{"compound": "hydroxylated α-cristobalite SiO2(101) (single silanols, 4.9 OH/nm²)", "system": "C atom (in C6H16HfN2; bonded to 2 H, N and C; one of 2 alike) of the adsorbed product of the step O-H* + O-Hf(NEtMe)3* → (O)2Hf(NEtMe)2* + HNEtMe (earlier: Hf(NEtMe)4 binds at O-H and loses NEtMe as HNEtMe), surface coverage 0.61 nm⁻²", "method": "r²SCAN ΔSCF on r²SCAN+rVV10 geometries", "remark": "its lab check passed, but had no case like this; the product may have lower forms", "C 1s BE (vs. E_vac of the adsorbate-free surface, one-point calibration to experiment) [eV]": 291.16}